Calculated properties

Compound; System; Theory; Remark; Result
reduced-density amorphous InGaZnO4 (ρ = 5.53 g cm⁻³); "In atom (neighbours O at 2.11, 2.11, 2.22, 2.23 and 2.26 Å; nearest metal Ga at 2.95 Å; 2.41 Å from the defect) at an O vacancy (charge +1; the missing O was bonded to 2 In and 1 Ga; nearest metals Ga at 1.8 Å, In at 2.4 Å, In at 3.0 Å, Zn at 3.1 Å and In at 3.4 Å)"; HSE06 on r2SCAN geometries; "a learned potential made the glass; it may ionize in a larger cell; this form is never the stable one in HSE06"; "s-channel spin population in the atom's projector augmented-wave sphere 0.008 electrons; atomic p spin population (PAW sphere) 0.003 electrons; d-projected spin population within the atomic PAW sphere 0.002 electrons"
transition state of the gas-phase ligand exchange SiH3N(CH3)2 + Al(CH3)3 → SiH3CH3 + Al(N(CH3)2)(CH3)2; singlet path; ωB97X-D3(BJ); -; "Al···N separation in the nascent bond 1.90 Å; Mayer bond order of the forming Al-N bond 0.63"
Si cluster model SiH2(OH)-SiH2OH undergoing Si-Si oxidation by aqueous peroxyacetic acid; 3 further explicit waters, etchant at 1 mol/L, multistep oxidation; LC-ωPBE-D3(BJ)/SMD//B3LYP-D4; this method missed its lab check; "Gibbs energy of activation at 25 °C taken as the largest increase from the reactants or any preceding minimum 87.8 kJ/mol; decadic logarithm of the Eyring–Polanyi rate per bond in s⁻¹ at 25 °C with etchant at 1 mol dm⁻³ -2.6"
Rb + Rb system (two neutral atoms in free space); lowest electronic state found, head-on collision, by centre-of-mass energy; scalar-relativistic CCSD(T); not checked against measurements; "closest-approach distance at 1 eV 2.660 Å; closest-approach distance at 3 eV 2.317 Å; closest-approach distance at 10 eV 1.932 Å; closest-approach distance at 30 eV 1.579 Å; closest-approach distance at 100 eV 1.203 Å; closest-approach distance at 300 eV 0.895 Å"